Computed values

| formula | space group | system | theory | remark | result |
|---|---|---|---|---|---|
| acetic acid adsorbed on Ge(100)-(2×1), with one H on each dimer atom | - | associative (non-dissociative) adsorption at 0.78 nm⁻² | RPBE-D3//r2SCAN+rVV10 | not checked against measurements | energy of adsorption, negative when adsorption is favorable -0.29 eV |
| unpassivated a-HfO₂ slab without adsorbates | - | HfCl4 adsorbed on a full inhibitor layer of (dimethylamino)trimethylsilane (bound by SiMe3(NMe2) → SiC3H9* + C2H6N*; 0.8 per nm²), supercell area 1.19 nm², p_gas = 10 Pa | transition-state theory on optB88-vdW//r2SCAN+rVV10 | not checked against measurements; one patch of a glass that a learned potential made; with estimated vibrations | log10 θ_mol,eq (fractional, non-reactive) at 250 °C 0.0 |
| Zr₃AlN | Cmcm, no. 63 | at the r2SCAN equilibrium geometry, lattice constants ordered a < c < b | DFT (PBEsol) | - | areal ballistic conductance for transport normal to the (001) plane 0.432 ×10¹⁵ S/m²; areal ballistic conductance for transport normal to the (100) plane 0.700 ×10¹⁵ S/m²; areal ballistic conductance for transport normal to the (010) plane 0.238 ×10¹⁵ S/m²; areal ballistic conductance for transport normal to the (110) plane 0.677 ×10¹⁵ S/m²; areal ballistic conductance for transport normal to the (101) plane 0.675 ×10¹⁵ S/m²; areal ballistic conductance for transport normal to the (011) plane 0.385 ×10¹⁵ S/m² |
| hexagonal gallium(III) nitride | - | substitutional silicon on the gallium site (SiGa) | r2SCAN with HSE06 band edges | a further charge may be stable; this method missed its lab check | maximum stable charge state, q_max 1 e; lowest stable net charge 0.00 e |
| Si(100)-(2×1), with one H on each dimer atom | - | etch step (*O)(*Si)(*SiH)SiH + HCl(g) → (*Si)(*SiH)SiHCl + *OH (HCl breaking the Si-O back bond; O inserted in one of its back bonds), 1.18 nm² cell | r2SCAN+rVV10 | - | zero-point energy term ΔZPE in the reaction barrier from the adsorbed state 0.06 eV; zero-point energy correction to the TS energy with respect to the isolated reactants 0.11 eV; change in zero-point energy upon adsorption, before reaction 0.05 eV; ΔE_ZPE for forming the product from the separated reactants 0.11 eV |
| alpha-cristobalite SiO₂ (101) surface carrying 4.9 × 10¹⁴ single silanols/cm² | - | band of the Hf-N stretch of N bonded to two C and Hf (mixed with the rock of CH3 bonded to N; one mode per cell) at the reacting site after the step O-H* + HfCp(NMe2)3 → O-Hf(C5H5)(NMe2)2* + HNMe2, cell area 1.6 nm² | r2SCAN+rVV10 | not checked against measurements; the product may have lower forms | infrared intensity per cell for polarization perpendicular to the surface 0.1 km/mol |
| amorphous Al₂O₃ bearing 7.2 OH groups per square nanometer | - | In atom (in C2H6In; bonded to 2 C, and to 2 O of the surface) of reacted InMe3 (split into C2H6In (on O) and CH3 (on Al)), 0.90 nm⁻² coverage | PBEsol ΔSCF on r2SCAN+rVV10 geometries | its lab check passed, but had no case like this; one small patch, and a learned potential made the glass; the surface is metastable, as it has a lower form; its calibration, in a metal, may not carry over; other products may be lower | In 3d5/2 XPS binding energy referred to the vacuum level of the surface before adsorption and calibrated to a single measured peak 449.64 eV |
| Mo(110), with half a layer of O in threefold hollows (2×1) | - | C atom (bonded to O and Ru, and to 2 Mo of the surface) of intact adsorbed tricarbonyl(1,3-cyclohexadiene)ruthenium, coverage 0.89 per nm² | r2SCAN+rVV10 | at best metastable, as a reacted form is lower | bonded C–O distance 1.23 Å; bonded C–Ru distance 1.97 Å; shortest adsorbate–surface C–Mo distance 2.27 Å; length of the longest bond from carbon to surface molybdenum 2.33 Å; perpendicular height above the outermost heavy atom of the adsorbate-free substrate 0.7 Å |
| Si–C bond cleavage in Si(CH₂SiH₃)(OH)₂-CH₂SiH₃ (SiC or SiCO cluster model) via acid hydrolysis with H₃O⁺ in water | - | direct mechanism with no adduct intermediate, 3 additional explicit waters, etchant concentration 1 mol/L | r2SCAN-D4/SMD//B3LYP-D4 | this method missed its lab check; the change with temperature is unreliable; a lower path may exist; probably too high, as the hydronium must stay beside the bond | log10(k_Eyring/s⁻¹) per bond at 80 °C with 1 mol/L etchant -10.2; log10(k_Eyring/s⁻¹) per bond at 160 °C with 1 mol/L etchant -7.5 |
| the reaction C2H5* → C2H4* + H* on Si-terminated tetragonal WSi2(112) | - | - | harmonic transition-state theory on r2SCAN+rVV10//rev-vdW-DF2 | the same calculation in rev-vdW-DF2 missed its lab check on barriers | log10 of the rate constant of the forward reaction in s⁻¹ at 200 °C -7.0; log10 of the rate constant of the forward reaction in s⁻¹ at 300 °C -3.5; log10 of the rate constant of the forward reaction in s⁻¹ at 400 °C -1.1; log10(k_rev/s⁻¹) at 300 °C, per site at unit coverages -2.1 |
| aqueous-phase conversion of [Ga(H₂O)₆]³⁺ to [Ga(C₂H₆O₂)(H₂O)₄]³⁺ by uptake of neutral C₂H₆O₂ and loss of 2 H₂O | - | ligand, in any protonation state: ethylene glycol | DLPNO-CCSD(T)/CBS//B3LYP-D4 plus ωB97M-V/SMD solvation with no outer waters | the same calculation in ωB97M-V/SMD missed its lab check; the method's mean absolute error on like measurements is 9.5 log units | log10 of the complex formation constant at 25 °C 0.5 |
| gas-phase dissociative ionization e⁻ + AlMe(OH) → AlMe⁺ + OH + 2 e⁻ | - | - | B2GP-PLYP-D3(BJ)//ωB97X-D3(BJ) | not checked against measurements | thermochemical threshold at 0 K 11.68 eV |